DFT results

Sr4Zr4O11 in P1 | DFT (r2SCAN) | effective LO phonon energy ħω_LO 65 meV